Calculated properties

Crystal; Symmetry; Case; Method; Remark; Result
an O vacancy with added H near the interface of monoclinic HfO2(001) on amorphous SiO2; -; 0.6 Å into the amorphous SiO2 from interface 1; HISS; "one site in one model; shallow levels aren't counted; the passivant doesn't stay bonded at the defect; a nearby site is lower; a lower state of another sort isn't counted; includes a wider rearrangement of the stack; its rebonding leaves an atom further out short of a bond"; "stable charge with the Fermi level at the VBM of monoclinic HfO2 3 e; stable charge with the Fermi level at the CBM of monoclinic HfO2 -1 e"
o-HfO₂; Pca2₁; tantalum–scandium defect pair (Ta_Hf–Sc_Hf), charge-state-specific ground-state geometry; DFT-HSE06; not checked against measurements; "change in formation energy at a hydrostatic volume change of -1.5% (charge 0) -66 meV; change in formation energy at a hydrostatic volume change of +1.5% (charge 0) 55 meV; change in formation energy at -2% biaxial strain in the (001) plane (charge 0) -160 meV; change in formation energy at +2% biaxial strain in the (001) plane (charge 0) 75 meV; change in formation energy at -1% strain under uniaxial stress along [100] (charge 0) -19 meV; change in formation energy at +1% strain under uniaxial stress along [100] (charge 0) 11 meV"
Si–N bond cleavage in Si(CH₂SiH₃)(OH)₂-NHSiH₃ (a cluster model of SiCN) by H₃PO₄ together with H₃O⁺ in aqueous solution; -; extra explicit H2O: 3, etchant: 1 mol/L, preassociated, mechanism: associative; ωB97M-V/SMD//B3LYP-D4; "this method missed its lab check; ωB97M-V's Si-N barriers are far below those from measured etch rates"; "Gibbs energy barrier at 25 °C (largest rise from the reactants or any minimum reached first) 43.8 kJ/mol; log10 of the Eyring rate per bond in s⁻¹ (25 °C, 1 mol/L of preassociated etchant) 5.1"
4H-SiC (P63mc) with Se on 1.56% of the C sites (7.6×10²⁰ cm⁻³); -; periodic array of neutral dopants, site beside 4 Si (hexagonal), at the undoped r2SCAN lattice, site symmetry m, no spin-orbit coupling; DFT-r2SCAN; "not checked against measurements; another form is close in energy, and other methods may prefer it; other states lie between the host-like edges"; calculated change in the band gap on doping (between the host-like band edges) -0.033 eV
4H-SiC; -; titanium–magnesium defect pair (Ti_Si–Mg_Si), 4H polytype, -1 charge state, C1 symmetry; DFT-r2SCAN; -; "mean distance from Mg to 4 C neighbours (for the defect's Mg) 2.089 Å; net spin moment 1 μB"
H_i near the SiO₂/Si₀.₇₅Ge₀.₂₅(001) interface, Si₀.₇₅Ge₀.₂₅ coherently strained to Si; -; d = 0.9 Å from interface 2 into a-SiO₂, bonding: 1 O (q = +1), 1 Si (q = -1); TASK; "one site in one model; shallow levels aren't counted; its rebonding leaves an atom further out short of a bond; a lower state of another sort isn't counted"; "stable charge with the Fermi level at the VBM of Si0.75Ge0.25 1 e; stable charge with the Fermi level at the CBM of Si0.75Ge0.25 -1 e"
Si-I; -; nitrogen–germanium defect pair (Nᵢ–Ge_Si), total spin moment of 1 μB in the 0 charge state and 0 μB in the -1 charge state, with a metastable structure in the -1 charge state; HSE06 + one-dimensional multiphonon theory; such values missed their lab check badly, and real capture can be far faster; "direct multiphonon capture cross-section at 300 K (electron capture at charge 0) 3.8e-14 cm²; direct multiphonon capture cross-section at 150 K (electron capture at charge 0) 5.9e-14 cm²; direct multiphonon capture cross-section at 450 K (electron capture at charge 0) 2.8e-14 cm²; direct multiphonon capture coefficient at 300 K (electron capture at charge 0) 8e-07 cm³/s; activation energy of the capture cross-section near 300 K (electron capture at charge 0) -0.02 eV"
transition state of the gas-phase abstraction Ru(EtCp)(dmpd) + F → Ru(CH3C(CH2)CHC(CH2)CH2)(EtCp) + HF; -; "doublet path; dmpd: 2,4-dimethylpentadienyl"; ωB97X-D3(BJ); -; "C-H distance (breaking bond) 1.31 Å; C-H Mayer bond order (breaking bond) 0.57; F-H distance (forming bond) 1.24 Å; F-H Mayer bond order (forming bond) 0.38"
reaction Ru(dmbd)(CO)3* → Ru(CH3C(CH2)C(CH2)CH2)(CO)3* + H* on Al-terminated RuAl(100) precovered with 1.2 dmbd per nm²; -; 1.61 nm² cell, dmbd: 2,3-dimethylbutadiene; harmonic transition-state theory on rev-vdW-DF2; "this method missed its lab check on clean surfaces' barriers; the barrier may be far too high, as the path may not begin at the reactant's lowest pose; may be too fast, as any rise to the separated fragments isn't counted"; "log10 of the forward rate constant in s⁻¹ (200 °C) -2.5; log10 of the forward rate constant in s⁻¹ (300 °C) 0.1; log10 of the forward rate constant in s⁻¹ (400 °C) 1.9"
h-BN; P6₃/mmc; beryllium substitutional on boron (Be_B), at the measured lattice, charge 0, spin 1/2, about C2v symmetry, nucleus: B with 3 N at 1.41 to 1.47 Å, 3.95 Å from the atom with the most spin, mean of 2 alike; DFT-HSE06; in a test radical the isotropic part was over 25% off the all-electron value; "isotropic ¹¹B hyperfine coupling a -4.29 MHz; axial ¹¹B hyperfine coupling b (A∥ = a + 2b) -0.79 MHz"
single Ti adatom on the Ni(100) surface; -; -; transition-state theory on r²SCAN+rVV10 with RPBE's prefactor; this method missed its lab check on barriers; "rate per path of hopping in the easiest direction (25 °C) 3800 s⁻¹; rate per path of hopping in the easiest direction (100 °C) 230000 s⁻¹; rate per path of hopping in the easiest direction (250 °C) 2.5e+07 s⁻¹; rate per path of hopping in the easiest direction (400 °C) 3.4e+08 s⁻¹"
otherwise clean InAs(001)-β2(2×4) surface; -; reaction C2H5* + H* → C2H6(g) (recombinative desorption) at a threefold atom at the trench's edge and the dimer atom that it bears (In-C2H5 and As-H), slab model with a 2.96 nm² lateral cell; rev-vdW-DF2//r²SCAN+rVV10; not checked against measurements; "reaction energy (to the separated products) -0.44 eV; reaction energy (to the adsorbed products, before desorption) -0.69 eV; desorption energy of the gaseous product 0.24 eV"
adsorbed Co monomer on compressively strained Au(111) (1.5%, biaxial); -; -; transition-state theory on RPBE with r²SCAN+rVV10's prefactor; "not checked against measurements; only a scale, as the barrier is under 3 kT"; "rate per path of hopping in the easiest direction (25 °C) 1.8e+11 s⁻¹; rate per path of hopping in the easiest direction (100 °C) 3e+11 s⁻¹; rate per path of hopping in the easiest direction (250 °C) 5.7e+11 s⁻¹; rate per path of hopping in the easiest direction (400 °C) 8e+11 s⁻¹"
amorphous indium-gallium oxide (1:5 In:Ga); -; Ga atom (bonded to 5 O at 1.88 to 2.05 Å), pristine, quenched model 3; HSE06 on r²SCAN geometries; "such values missed their lab check; a learned potential made the glass; the sign means little, as η is near 1"; quadrupole coupling C_Q of ⁷¹Ga 22.9 MHz
ordered Hf₀.₅Zr₀.₅O₂; Pc; yttrium–magnesium defect pair (Y_Zr–Mg_Hf), alloy with ordered site occupancies, energetically preferred defect structure taken separately for each charge; DD-r²SCAN; "the pair may not be bound; not checked against measurements"; "relaxation volume (charge -3, Fermi level at the valence band top) 9.9 Å³; relaxation volume (charge -3, Fermi level at the conduction band bottom) 3.4 Å³; slope of the formation energy with tensile biaxial strain in the (001) plane (charge -3, Fermi level at the valence band top) -155 meV/%; slope of the formation energy with tensile strain under uniaxial stress along [100] (charge -3, Fermi level at the valence band top) 23 meV/%"
Sn diffusion along the fcc Rh Σ3[1-10](112) STGB; -; -; DFT-PBEsol; the same calculation in r2SCAN missed its lab check; "activation energy including any defect formation (along [1-10]) 2.57 eV; activation energy including any defect formation (along [11-1]) 2.84 eV; activation energy in the easiest direction minus the bulk's -1.18 eV; activation energy in the easiest direction minus the bulk's, plus the segregation energy -1.55 eV"